compound; symmetry; system; functional; remark; result
α-Y2Si2O7; P-1; -0.5% uniaxial strain along [001]; GGA-PBEsol; -; "E(ε) − E(0) 0.151 meV atom⁻¹; axial stress under uniaxial loading (tensile positive) -0.805 GPa"
HfSiO4; I41/amd; -1% uniaxial strain along [001]; r²SCAN; -; "E(ε) − E(0) 1.515 meV atom⁻¹; axial stress under uniaxial loading (tensile positive) -4.282 GPa"
AgFe8; No. 139; (001) in-plane biaxial strain of -3.6%, no out-of-plane cell relaxation; GGA-PBEsol; doubtful; E(ε) − E(0) 38.16 meV atom⁻¹
alpha-trizinc diphosphide; No. 137; +2.4% strain along the [001] axis, no transverse cell relaxation; PET-OMat-S+D3(BJ) (machine-learned potential); -; "E(ε) − E(0) 3.413 meV atom⁻¹; axial stress under uniaxial loading (tensile positive) 2.500 GPa"
SnPbTe2; No. 123; -1.5% equibiaxial strain in (001); MS-PBEl; -; "E(ε) − E(0) 5.928 meV atom⁻¹; mean biaxial stress (tension positive) -1.994 GPa"
TiSi2O6; No. 5; shear strain of +1.8% between the [001] and [010] directions; rigid-ion Morse (force field); -; "E(ε) − E(0) 0.416 meV atom⁻¹; stress in shear 0.507 GPa"
coesite (silicon(IV) oxide); -; -1% equibiaxial strain in (100); non-SCC DFTB (tight binding); -; "E(ε) − E(0) 1.217 meV atom⁻¹; mean biaxial stress (tension positive) -1.737 GPa"
MgBa2S2Br2; No. 139; +3.6% equibiaxial strain in (001); GGA-PBEsol; -; "E(ε) − E(0) 18.34 meV atom⁻¹; mean biaxial stress (tension positive) 2.675 GPa"
Au5Pt; No. 189; -3% strain along the [1-100] axis, no transverse cell relaxation; EAM (force field); -; "E(ε) − E(0) 11.83 meV atom⁻¹; axial stress under uniaxial loading (tensile positive) -7.474 GPa"
Al2SSe2; No. 9; uniaxial strain ε = +0.5% along [001]; GGA-PBEsol; -; "E(ε) − E(0) 0.110 meV atom⁻¹; axial stress under uniaxial loading (tensile positive) 0.331 GPa"
wurtzite-stannite copper cadmium germanium sulfide; No. 31; uniaxial strain ε = -1.6% along [001]; PET-OMAD-S (machine-learned potential); -; "E(ε) − E(0) 1.794 meV atom⁻¹; axial stress under uniaxial loading (tensile positive) -1.846 GPa"
Sn3HfS6Se2; No. 156; +1.5% equibiaxial strain in (10-10); r2SCAN+D3(BJ); -; "E(ε) − E(0) 2.531 meV atom⁻¹; mean biaxial stress (tension positive) 1.172 GPa"
InZnAsSe; No. 160; (0001) in-plane biaxial strain of +4.5%, no out-of-plane cell relaxation; SevenNet-0 (machine-learned potential); -; "E(ε) − E(0) 32.21 meV atom⁻¹; mean biaxial stress (tension positive) 3.791 GPa"
Pd2Ti; No. 139; uniaxial strain ε = -1.5% along [100]; MACE-MPA-0 (machine-learned potential); -; "E(ε) − E(0) -0.093 meV atom⁻¹; axial stress under uniaxial loading (tensile positive) 0.126 GPa"
chalcopyrite silver aluminum ditelluride; -; +1.5% equibiaxial strain in (100); PET-MAD-S 1.6+D3(BJ) (machine-learned potential); -; "E(ε) − E(0) 1.835 meV atom⁻¹; mean biaxial stress (tension positive) 0.658 GPa"
SnNi5; No. 65; +3% equibiaxial strain in (001); PET-OMat-S (machine-learned potential); -; "E(ε) − E(0) 11.79 meV atom⁻¹; mean biaxial stress (tension positive) 4.860 GPa"